At the optB88-vdW level, V_Cu[0] (site 1 of 2) in Al1 Cu3 Te4 (I-42m) (supercell size: 32 atoms) shows a density of electronic states g(E) within roughly 0.4 eV on either side of the Fermi level of 0.607 states/eV per atom.

At the DFT (LDA) level, a (101) slab of manganese aluminum (MnAl) (P4/mmm) (d_slab = 8.5 Å) shows a density of electronic states g(E) within roughly 0.2 eV on either side of the Fermi level of 0.773 states/eV per atom, a spin polarization near the Fermi level of -44.50 % and a largest local magnetic moment (spin contribution) of 3.080 Bohr magnetons.